## NiZnAl4 (I41/amd), pair: Al Zn
a learned potential, in random cells that it relaxed and DFT didn't results
E_ord (MLIP energies, cells relaxed with the MLIP and not DFT): 98 meV/atom